A (001)-oriented film of Ge₃Te₄ (~12 Å thick, outermost Te replaced by Se) was studied in GGA-PBEsol (remark: doubtful), where its density of states within about 0.2 eV of the Fermi level equals 0.441 states/eV per atom.

Within PBEsol+SOC, VPd₅ (Cmmm) is found to have a density of states within about 0.2 eV of the Fermi level of 1.060 states/eV per atom, a largest spin moment on one atom of 0.809 μB and a largest orbital moment on one atom, in size of 0.009 μB.

Within r2SCAN+D3(BJ), the (100) surface plane of CaZn₃Al (I4mm) (t_film = 4.2 Å) is found to have a density of states within about 0.2 eV of the Fermi level of 0.551 states/eV per atom.

Within GGA-PBEsol, the (0001) surface plane of MnPt₃ (P6₃/mmc) (t_film = 9.0 Å) is found to have a density of states within about 0.2 eV of the Fermi level of 1.158 states/eV per atom, a spin polarisation near the Fermi level of 10.19 % and a largest spin moment on one atom of 3.945 μB.

Within GGA-PBEsol, a (110) film of ZrPd2In (about 7 Å thick, with Al for the outermost In) (remark: doubtful) is found to have a density of states within about 0.2 eV of the Fermi level of 0.669 states/eV per atom.

Within HSE, the (100) surface of LaBi2Sb2 (Cmcm) (9.0 Å film) is found to have a density of states within about 0.2 eV of the Fermi level of 0.425 states/eV per atom.

Y2Ni3 (Cmce) was studied in r²SCAN, where its density of states within about 0.2 eV of the Fermi level equals 0.686 states/eV per atom.

Within HSE, Ba₂Cd (I4/mmm) is found to have a density of states within about 0.2 eV of the Fermi level of 0.888 states/eV per atom and a mean Fermi velocity of 4.807 10⁵ m/s.

The (110) surface plane of YHfIr₂ (P4/mmm) (t_film = 9.1 Å) was studied in GGA-PBEsol, where its density of states within about 0.2 eV of the Fermi level equals 0.608 states/eV per atom.

The (112̄0) surface plane of Sc₂O (P3̄m1) (t_film = 6.4 Å) was studied in DFT-LDA, where its density of states within about 0.2 eV of the Fermi level equals 1.133 states/eV per atom.

Within HSE12, the (112̄0) surface plane of CoPt₂Pd (R3̄m) (t_film = 5.4 Å) is found to have a density of states within about 0.2 eV of the Fermi level of 0.182 states/eV per atom, a spin polarisation near the Fermi level of -9.75 % and a largest spin moment on one atom of 2.534 μB.

Within r²SCAN, a (110)-oriented film of Ca₂PdAu (~10 Å thick, outermost Ca replaced by Ba) is found to have a density of states within about 0.2 eV of the Fermi level of 0.573 states/eV per atom.